Calculated properties

compound  space group  theory  result
Ca₂F₈Ru  #12  r2SCAN  pressure coefficient of the band gap dE_g/dP -3.5 meV/GPa; calculated dE_g/d ln V 0.26 eV; calculated direct-gap volume deformation potential aV 0.20 eV; relative change in magnetic moment per unit volumetric strain, (dM/M)/(dV/V) 0.05; incompressibility K 72.8 GPa
AgCaSeTe₂Y  #63  r²SCAN+rVV10  pressure coefficient of the band gap dE_g/dP -44.0 meV/GPa; calculated dE_g/d ln V 2.16 eV; calculated direct-gap volume deformation potential aV 1.86 eV; incompressibility K 49.1 GPa
BaCo₂O₆Sr  #187  r²SCAN+U  pressure coefficient of the band gap dE_g/dP -34.1 meV/GPa; calculated dE_g/d ln V 3.32 eV; calculated direct-gap volume deformation potential aV 3.65 eV; relative change in magnetic moment per unit volumetric strain, (dM/M)/(dV/V) 0.95; incompressibility K 97.4 GPa
C₇H₆Cl₂O₃S  #2  r²SCAN+rVV10  pressure coefficient of the band gap dE_g/dP -77.7 meV/GPa; calculated dE_g/d ln V 1.05 eV; calculated direct-gap volume deformation potential aV 0.73 eV; incompressibility K 13.6 GPa